Computed values

With ωB97X-D3(BJ), we obtain for the reactant complex of the gas-phase reaction Hf(CH3O)(MeCp)2(CH3) + HOSiH2OSiH2OH → Hf(OSiH2OSiH2OH)(MeCp)2(CH3) + CH3OH (singlet; second reactant: a molecular model of a pair of neighbouring silanols; surface modeled: silica) a Hf–O separation for the bond that undergoes scission in the reaction of 2.04 Å, a hafnium-oxygen bond order from Mayer analysis for the bond that the reaction breaks of 0.67, a H–O separation for the bond that undergoes scission in the reaction of 0.98 Å, a hydrogen-oxygen bond order from Mayer analysis for the bond that the reaction breaks of 0.85, a Hf-O bond distance (bond that forms during the reaction) of 3.97 Å and a Mayer bond order of the Hf–O bond formed in the reaction of 0.04. With ωB97X-D3(BJ), we obtain for the gas-phase reaction Hf(CH3O)3Cp + C6H5OH → Hf(OC6H5)(CH3O)2Cp + CH3OH (second reactant: a molecular model of a phenolic hydroxyl; surface modeled: an oxidised carbon mask, or a resist) a length of the newly formed Hf–O bond in the first product of 1.98 Å, a Hf–O Mayer bond order in the first product (new bond) of 0.91, a Hirshfeld partial charge on the Hf atom of the first product of 0.73 e, an interatomic distance R(H-O) of the newly created bond in the second product of 0.96 Å and a second-product Mayer bond order for the newly created H–O bond of 0.98. With B3LYP-D4/C-PCM, we obtain for the first transition state in the aqueous cleavage of the Hf-O bond of Hf(OH)3-OTi(OH)3 (a cluster model of doped or mixed HfO2) by H2O2 (keeping its O-O bond) (3 further explicit waters, etchant at 1 mol/L, a path on which the metal first binds the new group; at this point: Hf-O forms and 2 H transfers) a distance between the central Hf and the leaving O of 2.058 Å and a magnitude of the imaginary vibrational frequency of 616 cm-1. With B3LYP-D4/C-PCM, we obtain for the second transition state of Hf-O bond breaking during aqueous etching of HfO2 with NH3 (modeled by the Hf(OH)3-OHf(OH)3 cluster) (3 further explicit waters, etchant at 1 mol/L, a path on which the metal first binds the new group; at this point: Hf-O breaks) a distance between the central Hf and the leaving O of 3.179 Å and a magnitude of the imaginary vibrational frequency of 85 cm-1. Calculations on the second transition state in the aqueous cleavage of the Hf-O bond of Hf(OH)3-OZr(OH)3 (a cluster model of doped or mixed HfO2) by HF with H3O⁺ (3 further explicit waters, etchant at 1 mol/L, its parts already together, a path on which the metal first binds the new group; at this point: 2 H transfers) with B3LYP-D4/C-PCM yield a distance between the central Hf and the leaving O of 2.079 Å and a magnitude of the imaginary vibrational frequency of 374 cm-1. Calculations on the transition state of the gas-phase reaction Hf(CH3O)3Cp + B(OH)(OSiH3)2 → Hf(OB(OSiH3)2)(CH3O)2Cp + CH3OH (singlet path; second reactant: a molecular model of boron's hydroxyl; surface modeled: silica) with ωB97X-D3(BJ) yield a length of the breaking Hf–O bond of 2.16 Å, a Hf-O Mayer bond order (breaking bond) of 0.59, a length of the breaking H–O bond of 1.20 Å, a H-O Mayer bond order (breaking bond) of 0.45, a forming Hf–O bond length of 2.28 Å and a Hf–O Mayer bond order (forming bond) of 0.43. With ωB97X-D3(BJ), we obtain for the gas-phase reaction HfCpCl3 + B(OH)(OSiH3)2 → Hf(OB(OSiH3)2)Cl3 + CpH (second reactant: a molecular model of boron's hydroxyl; surface modeled: silica) a length of the newly formed Hf–O bond in the first product of 1.91 Å, a Hf–O Mayer bond order in the first product (new bond) of 1.10, a Hirshfeld partial charge on the Hf atom of the first product of 0.72 e, an interatomic distance R(H-C) of the newly created bond in the second product of 1.11 Å and a second-product Mayer bond order for the newly created H–C bond of 0.92. With ωB97X-D3(BJ), we obtain for the transition state of the gas-phase reaction Hf(CH3O)(MeCp)2(CH3) + B(OH)(OSiH3)2 → Hf(OB(OSiH3)2)(MeCp)2(CH3) + CH3OH (singlet path; second reactant: a molecular model of boron's hydroxyl; surface modeled: silica) a length of the breaking Hf–O bond of 2.15 Å, a Hf-O Mayer bond order (breaking bond) of 0.64, a length of the breaking H–O bond of 1.11 Å, a H-O Mayer bond order (breaking bond) of 0.54, a forming Hf–O bond length of 2.44 Å and a Hf–O Mayer bond order (forming bond) of 0.34. With B3LYP-D4/C-PCM, we obtain for the first transition state in the aqueous cleavage of the Hf-O bond of Hf(OH)3-OSi(OH)3 (a cluster model of a silicate of Hf) by HF2⁻ (3 further explicit waters, etchant at 1 mol/L, a path on which the metal first binds the new group; at this point: Hf-F forms) a distance between the central Hf and the leaving O of 2.037 Å, a magnitude of the imaginary vibrational frequency of 108 cm-1, a forming Hf–F bond distance of 2.872 Å and an angle θ between the incipient bond and the bond to the leaving group (LG) of 77 degrees. Calculations on the third transition state in the aqueous cleavage of the Hf-O bond of Hf(OH)3-OHf(OH)3 (a cluster model of HfO2) by F⁻ (no further explicit waters, etchant at 1 mol/L, a path on which the metal first binds the new group; at this point: Hf-O breaks) with B3LYP-D4/C-PCM yield a distance between the central Hf and the leaving O of 3.357 Å and a magnitude of the imaginary vibrational frequency of 78 cm-1. With ωB97X-D3(BJ), we obtain for the gas-phase reaction Hf(CH3O)(MeCp)2(CH3) + SiH3OH → Hf(OSiH3)(CH3O)(MeCp)(CH3) + MeCpH (second reactant: a molecular model of a lone silanol, in its smallest model; surface modeled: silica; MeCpH: 1-methylcyclopentadiene) a length of the newly formed Hf–O bond in the first product of 1.97 Å, a Hf–O Mayer bond order in the first product (new bond) of 0.94, a Hirshfeld partial charge on the Hf atom of the first product of 0.71 e, an interatomic distance R(H-C) of the newly created bond in the second product of 1.11 Å and a second-product Mayer bond order for the newly created H–C bond of 0.92. With ωB97X-D3(BJ), we obtain for the gas-phase reaction Hf(CH3O)3Cp + Si(OH)(NH2)3 → Hf(OSi(NH2)3)(CH3O)2Cp + CH3OH (second reactant: a molecular model of a silanol on nitride; surface modeled: silicon nitride) a first reactant's reacting Hf–O bond length of 1.94 Å, a Mayer bond order of the reacting Hf-O bond in the first reactant of 1.02, a q(Hf) (Hirshfeld, reactant 1) of 0.73 e, a H–O bond length (reacting bond, second reactant) of 0.96 Å and a H-O Mayer BO (reacting bond, reactant 2) of 0.94. Calculations on gaseous HfO2⁻ (doublet, anion of: hafnium dioxide) with ωB97X-D3(BJ) yield a Hf–O interatomic distance (central atom to ligand) of 1.820 Å and a θ(O–Hf–O) of 114 degrees. With ωB97X-D3(BJ), we obtain for the product complex of the gas-phase reaction Hf(CH3O)(MeCp)2(CH3) + Si(OH)(NH2)3 → Hf(OSi(NH2)3)(MeCp)2(CH3) + CH3OH (singlet; second reactant: a molecular model of a silanol on nitride; surface modeled: silicon nitride) a Hf–O separation for the bond that undergoes scission in the reaction of 4.10 Å, a hafnium-oxygen bond order from Mayer analysis for the bond that the reaction breaks of 0.00, a H–O separation for the bond that undergoes scission in the reaction of 2.96 Å, a hydrogen-oxygen bond order from Mayer analysis for the bond that the reaction breaks of 0.00, a Hf-O bond distance (bond that forms during the reaction) of 1.97 Å and a Mayer bond order of the Hf–O bond formed in the reaction of 0.93. With B3LYP-D4/C-PCM, we obtain for the first transition state for cleavage of the Hf–O bond in the HfO2 cluster model Hf(OH)3-OHf(OH)3 by HF2⁻ in aqueous solution (2 further explicit waters, etchant at 1 mol/L, a path on which the metal first binds the new group; at this point: Hf-F forms) a distance between the central Hf and the leaving O of 1.975 Å, a magnitude of the imaginary vibrational frequency of 53 cm-1, a forming Hf–F bond distance of 3.047 Å and an angle θ between the incipient bond and the bond to the leaving group (LG) of 80 degrees. Calculations on the second intermediate in the aqueous cleavage of the Hf-O bond of Hf(OH)3-OHf(OH)3 (a cluster model of HfO2) by two HF (3 further explicit waters, etchant at 1 mol/L, its parts already together, a path on which the metal first binds the new group; at this point: with the bond whole and a new group other than water on the metal) with B3LYP-D4/C-PCM yield a distance between the central Hf and the leaving O of 2.170 Å. Calculations on the first intermediate on the reaction path for Hf–O cleavage by HF2⁻(aq) in HfO2 modeled as the Hf(OH)3-OHf(OH)3 cluster (3 further explicit waters, etchant at 1 mol/L, a path on which the metal first binds the new group; at this point: with the bond whole and a new group other than water on the metal) with B3LYP-D4/C-PCM yield a distance between the central Hf and the leaving O of 1.976 Å, a Hf-F bond length (entering group) of 2.034 Å and a bond angle between the newly attached and departing groups of 100 degrees. Calculations on the second transition state in the aqueous cleavage of the Hf-O bond of HfF3-OSi(OH)3 (a cluster model of a silicate of Hf) by HF2⁻ (3 further explicit waters, etchant at 1 mol/L, a path on which the metal first binds the new group; at this point: H transfer) with B3LYP-D4/C-PCM yield a distance between the central Hf and the leaving O of 2.201 Å and a magnitude of the imaginary vibrational frequency of 619 cm-1. With ωB97X-D3(BJ), we obtain for gaseous Hf(OH)⁻ (triplet, anion of: hydroxohafnium) (remark: more diffuse functions might bind the anion more; the ion is at best metastable) a Hf–O distance of 1.960 Å. Calculations on the gas-phase reaction HfCl4 + Si(OH)(OSiH3)3 → Hf(OH)Cl3 + SiCl(OSiH3)3 (second reactant: a molecular model of a lone silanol; surface modeled: silica) with ωB97X-D3(BJ) yield a length of the newly formed Hf–O bond in the first product of 1.89 Å, a Hf–O Mayer bond order in the first product (new bond) of 1.14, a Hirshfeld partial charge on the Hf atom of the first product of 0.72 e, an interatomic distance R(Si-Cl) of the newly created bond in the second product of 2.06 Å, a second-product Mayer bond order for the newly created Si–Cl bond of 1.12 and a net charge on the second product's reaction-site silicon from Hirshfeld population analysis of 0.57 e.